First-principles data

formula	system	method	remark	result
the aqueous reaction CH3COOH + Si(OH)3(OSiH3) → Si(OH)3(OC(O)(CH3)) + SiH3(OH)	undissociated molecules at 1 mol/L in pure water, no explicit solvent	ωB97M-V/C-PCM//B3LYP-D4	checked against only a few measurements	change in Gibbs energy on reaction at 25 °C 28.7 kJ mol⁻¹
aqueous transformation of the reactants H$_2$O$_2$ and Zn(OH)(OZn(OH)(H$_2$O)$_2$)(H$_2$O)$_2$ into the products Zn(OH)(OOH)(H$_2$O)$_2$ and Zn(OH)$_2$(H$_2$O)$_2$	undissociated molecules at 1 mol/L in pure water, no explicit solvent	LC-ωPBE-D3(BJ)/SMD//B3LYP-D4	checked against only a few measurements	change in Gibbs energy on reaction at 25 °C 62.0 kJ mol⁻¹
the aqueous reaction CH3C(O)OOH + SiHF2(SiH3) → CH3COOH + SiF2(OH)(SiH3)	undissociated molecules at 1 mol/L in pure water, no explicit solvent	ωB97M-V/SMD//B3LYP-D4	checked against only a few measurements	change in Gibbs energy on reaction at 25 °C -458.3 kJ mol⁻¹; electronic reaction energy ΔE -465.2 kJ mol⁻¹
formation of Ti(OH)$_3$(OS(O)$_2$(OH)) and Ti(OH)$_4$ from Ti(OH)$_3$(OTi(OH)$_3$) and H$_2$SO$_4$ in water	undissociated molecules at 1 mol/L in pure water, no explicit solvent	ωB97M-V/C-PCM//B3LYP-D4	checked against only a few measurements	change in Gibbs energy on reaction at 25 °C -4.3 kJ mol⁻¹
Cl$_2$ + Ge(OH)$_2$(SiH$_3$)$_2$ reaction yielding GeCl(OH)$_2$(SiH$_3$) + SiH$_3$Cl in water	undissociated molecules at 1 mol/L in pure water, no explicit solvent	ωB97M-V/SMD//B3LYP-D4	checked against only a few measurements	change in Gibbs energy on reaction at 25 °C -351.1 kJ mol⁻¹; electronic reaction energy ΔE -352.8 kJ mol⁻¹
the aqueous reaction HF + GeH(OH)2(GeH3) → H2 + GeF(OH)2(GeH3)	undissociated molecules at 1 mol/L in pure water, no explicit solvent	r²SCAN-D4/SMD//B3LYP-D4	checked against only a few measurements; the continuum hydrates HF too weakly	change in Gibbs energy on reaction at 25 °C -64.4 kJ mol⁻¹
Si(CH$_3$)(OSiH$_3$)$_3$ + HF reaction yielding CH$_4$ + SiF(OSiH$_3$)$_3$ in water	undissociated molecules at 1 mol/L in pure water, no explicit solvent	ωB97M-V/C-PCM//B3LYP-D4	checked against only a few measurements	change in Gibbs energy on reaction at 25 °C -133.4 kJ mol⁻¹
reaction HCl + Mo(O)$_2$(OH)(OMo(O)$_2$(OH)) → Mo(O)$_2$Cl(OH) + Mo(O)$_2$(OH)$_2$ in aqueous solution	undissociated molecules at 1 mol/L in pure water, no explicit solvent	PBE0-D3(BJ)/SMD//B3LYP-D4	checked against only a few measurements	change in Gibbs energy on reaction at 25 °C -12.9 kJ mol⁻¹
reaction NH$_3$ + Sn(OH)$_3$(OSn(OH)$_3$) → Sn(OH)$_3$(NH$_2$) + Sn(OH)$_4$ in aqueous solution	undissociated molecules at 1 mol/L in pure water, no explicit solvent	DLPNO-CCSD(T)/CBS//B3LYP-D4 plus ωB97M-V/SMD solvation	checked against only a few measurements	change in Gibbs energy on reaction at 25 °C 12.1 kJ mol⁻¹
Si(CH$_3$)$_2$(OSiH$_3$)$_2$ + H$_2$O reaction yielding Si(OH)(CH$_3$)$_2$(OSiH$_3$) + SiH$_3$(OH) in water	undissociated molecules at 1 mol/L in pure water, no explicit solvent	PBE0-D3(BJ)/SMD//B3LYP-D4	checked against only a few measurements	change in Gibbs energy on reaction at 25 °C 8.8 kJ mol⁻¹
the aqueous reaction CH3COOH + Si(OH)4 → Si(OH)3(OC(O)(CH3)) + H2O	undissociated molecules at 1 mol/L in pure water, no explicit solvent	r²SCAN-D4/SMD//B3LYP-D4	checked against only a few measurements	change in Gibbs energy on reaction at 25 °C 24.7 kJ mol⁻¹
H$_3$PO$_4$ + Si(OH)$_3$(OHfF$_3$) reaction yielding P(O)(OH)$_2$(OHfF$_3$) + Si(OH)$_4$ in water	undissociated molecules at 1 mol/L in pure water, no explicit solvent	DLPNO-CCSD(T)/CBS//B3LYP-D4 plus ωB97M-V/SMD solvation	checked against only a few measurements	change in Gibbs energy on reaction at 25 °C -3.4 kJ mol⁻¹